DFT results

With DFT (LDA), we obtain for a neutral Sc-on-Mg antisite in MgScCu4 [F-43m] (48-atom cell) a density of electronic states g(E) within roughly 0.4 eV on either side of the Fermi level of 0.573 states/eV per atom.